DFT results

Formula; Space group; Method; Remark; Result
Zr6ZnAs2; P-62m; r2SCAN meta-GGA; metallic, and in good metals electrons carry most of the heat; "B/G 1.76; longitudinal acoustic velocity 5.58 km/s; shear sound velocity 3.17 km/s; average sound velocity 3.53 km/s; Θ_D 386 K; minimum lattice contribution to the thermal conductivity 0.90 W/(m K)"
AgZn6In intermetallic; Pmm2, no. 25; r2SCAN meta-GGA; -; "mean Ag Bader volume 18.4 Å³; mean Zn Bader volume 14.9 Å³; mean In Bader volume 19.7 Å³"
scandium cobalt silicide ScCo4Si2; P42/mnm, no. 136; r2SCAN meta-GGA; -; "bare Drude plasma energy 2.99 eV; minimum Drude plasma frequency over polarization directions 2.70 eV; energy of the lowest plasmon mode 18.37 eV; plasmonic quality factor −ε_1/ε_2 at 633 nm 0.14; solar absorptance α_s (opaque) 39 %; visible light transmittance of a 10 nm film 19 %"
rubidium cadmium bromide Rb2CdBr4; P21/m, no. 11; r2SCAN+rVV10; -; "occupation n_4p per Rb atom 6.0; mean energy of the filled rubidium 4p states measured from the valence band edge -9.26 eV; occupation n_4d per Cd atom 10; mean energy of the filled cadmium 4d states measured from the valence band edge -7.08 eV; occupation n_4p per Br atom 5.7; mean energy of the filled bromine 4p states measured from the valence band edge -1.11 eV"
TiPd2Au2; P21/m; r2SCAN meta-GGA; -; "Im ε_inter at ħω = 3 eV 19; Im ε_inter at ħω = 5 eV 5.9"
La3Ni7Ge4; C2/m; r2SCAN meta-GGA; -; "width of the hyperbolic region 0.00 eV; absorptive part ε_2 of the interband dielectric function averaged from 800 to 2500 nm 36"
sodium zinc gallium bromide NaZn2GaBr6; C2/c, no. 15; r2SCAN+rVV10; -; "occupation n_3d per Zn atom 10; mean energy of the filled zinc 3d states measured from the valence band edge -6.73 eV; occupation n_4s per Ga atom 1.9; mean energy of the filled gallium 4s states measured from the valence band edge -2.88 eV; occupation n_4p per Ga atom 0.9; occupation n_4p per Br atom 5.6"
C9H14EuN3O10S3; P-1, no. 2; r2SCAN+rVV10; -; "mean N Bader volume 14.7 Å³; mean H Bader volume 3.4 Å³; mean Eu Bader volume 14.5 Å³; mean C Bader volume 6.6 Å³; mean O Bader volume 16.3 Å³; mean S Bader volume 24.9 Å³"
ScCrRh4Ga2 intermetallic; P4/mmm, no. 123; r2SCAN meta-GGA; -; "G 82.7 GPa; modulus of elasticity 217 GPa; Poisson's ratio σ 0.31; volumetric mass density 9.48 g/cc; bulk modulus 193 GPa; elastic anisotropy index Aᵁ 0.40"
CsKTeO3; P-3m1, no. 164; r2SCAN meta-GGA; -; mean atomic volume 23 Å^3/atom
La2AgZn16 intermetallic; R3m, no. 160; r2SCAN meta-GGA; -; mean atomic volume 16 Å^3/atom
RbCuAm2S4; Cmcm; r2SCAN meta-GGA; -; "abs(m_spin) on Cu (SOC) 0.13 μ_B; abs(m_spin) on Am (SOC) 5.72 μ_B; total spin moment (SOC included) 11.70 μB per formula unit"
potassium magnesium chloride K2MgCl4; I4/mmm, no. 139; r2SCAN+rVV10; -; "G 12.9 GPa; modulus of elasticity 33.5 GPa; Poisson's ratio σ 0.30; volumetric mass density 2.18 g/cc; bulk modulus 27.3 GPa; elastic anisotropy index Aᵁ 0.91"
La2Pd5Cu2; P4/mmm; r2SCAN meta-GGA; -; formation energy -0.6 eV atom⁻¹
HfRh5Al4; P4/mmm; r2SCAN meta-GGA; -; DOS at the Fermi level 0.23 per eV per atom
RhPt3Al4 intermetallic; R3, no. 146; r2SCAN meta-GGA; -; absorptive part ε_2 of the interband dielectric function averaged from 800 to 2500 nm 21